Computed values

Calculations on Cs2KRbAu2P2 (space group Pm) with WC yield an energy of mixing from Cs3RbAu2P2 and K3RbAu2P2 in the Pm structure of 8.686 meV/atom.